Simulation summary

r2SCAN+rVV10 predicts that the (10-10) Mg2BaN2 surface (P-3m1) has an E_surf of 0.94 J m⁻².
r2SCAN gives Nb2BaO4 (Pbcm) a V/N of 14.3 Å3/atom.
r2SCAN gives yttrium hafnate pyrochlore a mass density of 7.56 g/cc and a ΔE vs. competing phases of 29 meV atom⁻¹.
r2SCAN gives the (110) surface of Ba12In3O4 (Im-3) (remark: on the first side of (110), next to Ba and In) an energy of dissociatively adsorbed H2 with adjacent fragments, using the r²SCAN functional of -1.14 eV.
r2SCAN gives Tm7P3S6 (P-31m) (remark: 4f moments left out) a magnetic moment of 0.00 μB/atom.
r2SCAN predicts that Sn3InTl3O12 (P-1) has a ΔHf of -1.39 eV atom⁻¹.
r2SCAN gives the (10-10) MoMgN2 surface (P63/mmc) an ionisation energy of 3.37 eV.
r2SCAN+rVV10 predicts that Sn2ZnNa2As4 (P-4m2) has a mass density of 4.83 g/cc, a ΔE vs. competing phases of 58 meV atom⁻¹, a cohesive energy Ec of 2.88 eV atom⁻¹ and a N(EF) of 0.07 per eV per atom.
r2SCAN gives Ac2O2CN2 (Cmce) a V/N of 16.3 Å3/atom.
the study of doping limits (r2SCAN, against HSE06's band edges) predicts that MgSc4(SH)2S6 (Imm2) has a p-type dopability limit above the valence band edge of 0.93 eV, an n-type doping limit below the CBM of 1.20 eV and a min(n-type doping limit below CBM, p-type doping limit above VBM) of 0.93 eV.
r2SCAN predicts that the (20-1) α-Ga5Fe6 surface has a vacuum work function of 4.21 eV.
r2SCAN+rVV10 gives CsBiTe2 (C2/c) a ΔHf of -0.65 eV atom⁻¹.